- rhombohedral KLi2Bi [R-3m]: GGA-PBEsol arithmetic mean of the Voigt and Reuss shear moduli 12.67 GPa, isotropic Young's modulus in the Voigt–Reuss–Hill (VRH) scheme 29.76 GPa, elastic modulus C11 58.79 GPa, elastic modulus C12 8.74 GPa, elastic modulus C13 2.20 GPa
- In6AlAs6Sb [R3m]: PET-MAD-S 1.6 (machine-learned potential) arithmetic mean of the Voigt and Reuss shear moduli 23.95 GPa, isotropic Young's modulus in the Voigt–Reuss–Hill (VRH) scheme 62.70 GPa, elastic modulus C11 90.52 GPa, elastic modulus C12 38.08 GPa, elastic modulus C13 33.35 GPa, elastic modulus C33 101.9 GPa
- orthorhombic VMnIrNi [Pmmm]: MACE-MPA-0 (machine-learned potential) arithmetic mean of the Voigt and Reuss shear moduli 127.7 GPa, isotropic Young's modulus in the Voigt–Reuss–Hill (VRH) scheme 317.6 GPa, Poisson's ratio from the Hill-averaged bulk and shear moduli 0.243, aggregate compressional wave velocity VP 5.684 km s⁻¹, vt (polycrystal) 3.311 km s⁻¹, Debye temperature derived from elastic moduli 468.5 K
- Ti2CuAl3 [Pm]: PET-OMat-S (machine-learned potential) arithmetic mean of the Voigt and Reuss shear moduli 50.10 GPa, isotropic Young's modulus in the Voigt–Reuss–Hill (VRH) scheme 129.6 GPa, Poisson's ratio from the Hill-averaged bulk and shear moduli 0.293, aggregate compressional wave velocity VP 6.341 km s⁻¹, vt (polycrystal) 3.430 km s⁻¹, Debye temperature derived from elastic moduli 456.0 K
- Cd2ICl5 [C2]: HSE arithmetic mean of the Voigt and Reuss shear moduli 1.22 GPa, isotropic Young's modulus in the Voigt–Reuss–Hill (VRH) scheme 3.02 GPa, maximum zone-centre phonon frequency ω_max of the modelled cell 280.2 1/cm, energy of mixing ΔE_mix (reference states: CdI3 and CdCl3, both in space group C2) -114.3 meV per atom, Poisson's ratio from the Hill-averaged bulk and shear moduli 0.236, aggregate compressional wave velocity VP 1.139 km s⁻¹
- tetragonal Pt2Fe5Pd [I4/mmm]: PET-OMat-S (machine-learned potential) arithmetic mean of the Voigt and Reuss shear moduli 67.09 GPa, isotropic Young's modulus in the Voigt–Reuss–Hill (VRH) scheme 175.6 GPa, maximum zone-centre phonon frequency ω_max of the modelled cell 261.4 1/cm, energy of mixing ΔE_mix (reference states: PtPd3 and PtFe3, both in space group Pm-3m) -34.94 meV per atom, Poisson's ratio from the Hill-averaged bulk and shear moduli 0.308, aggregate compressional wave velocity VP 4.500 km s⁻¹
- Ga2AlAs3 [Cmc21]: PET-OMat-S (machine-learned potential) arithmetic mean of the Voigt and Reuss shear moduli 39.02 GPa, isotropic Young's modulus in the Voigt–Reuss–Hill (VRH) scheme 96.69 GPa, Poisson's ratio from the Hill-averaged bulk and shear moduli 0.239, Vickers hardness HV from an empirical formula 5.892 GPa, aggregate compressional wave velocity VP 4.992 km s⁻¹, vt (polycrystal) 2.924 km s⁻¹
- orthorhombic CaLuNO [Pmma]: SevenNet-l3i5 (machine-learned potential) arithmetic mean of the Voigt and Reuss shear moduli 42.18 GPa, isotropic Young's modulus in the Voigt–Reuss–Hill (VRH) scheme 110.8 GPa, Poisson's ratio from the Hill-averaged bulk and shear moduli 0.313, aggregate compressional wave velocity VP 4.960 km s⁻¹, vt (polycrystal) 2.589 km s⁻¹, Debye temperature derived from elastic moduli 341.1 K
- rhombohedral potassium hexafluoroiridate(V) [R-3m]: SevenNet-0 (machine-learned potential) arithmetic mean of the Voigt and Reuss shear moduli 3.41 GPa, isotropic Young's modulus in the Voigt–Reuss–Hill (VRH) scheme 9.58 GPa, elastic modulus C11 19.33 GPa, elastic modulus C12 16.21 GPa, elastic modulus C13 10.80 GPa, elastic modulus C33 36.37 GPa
- tetragonal SrAu2ZnSn [I-4m2]: PET-MAD-S 1.6 (machine-learned potential) arithmetic mean of the Voigt and Reuss shear moduli 17.69 GPa, isotropic Young's modulus in the Voigt–Reuss–Hill (VRH) scheme 48.94 GPa, elastic modulus C11 92.58 GPa, elastic modulus C12 43.77 GPa, elastic modulus C13 69.07 GPa, elastic modulus C33 96.06 GPa
- TlScCl2F4 [C2/m]: GGA-PBEsol arithmetic mean of the Voigt and Reuss shear moduli 17.36 GPa, isotropic Young's modulus in the Voigt–Reuss–Hill (VRH) scheme 39.18 GPa, Poisson's ratio from the Hill-averaged bulk and shear moduli 0.128, aggregate compressional wave velocity VP 3.012 km s⁻¹, vt (polycrystal) 1.967 km s⁻¹
- tetragonal MgLi2SnS4 [I-42m]: MACE-MPA-0 (machine-learned potential) arithmetic mean of the Voigt and Reuss shear moduli 18.51 GPa, isotropic Young's modulus in the Voigt–Reuss–Hill (VRH) scheme 47.55 GPa, elastic modulus C11 53.76 GPa, elastic modulus C12 34.95 GPa, elastic modulus C13 27.81 GPa, elastic modulus C33 45.86 GPa